Compound & Symmetry & System & Method & Remark & Result \\
\hline
ordered Cd₀.₄Zn₀.₆S₀.₈Se₀.₂ & Cm & v_Cd⁰ (site 2 of 2), 30-atom host supercell & PBE+D2 & doubtful: the moment doesn't fit the electron count, so bands are partly filled on this k-mesh & total magnetization of the cell 0.633 μ_B; largest local spin magnetic moment μ_spin 0.095 μ_B \\
ScYO₃ & Cm & - & r2SCAN & - & average bond length from Sc to its 4 closest atoms 2.107 Å \\
In₃P₂As & I-4m2 & (100) facet, slab thickness = 6.4 Å & HSE06 & - & calculated Eg^dir 1.662 eV \\
bcc Fe & Im-3m & (001) surface, 5.7 Å film & PBE & - & net magnetization 2.74 μ_B/atom \\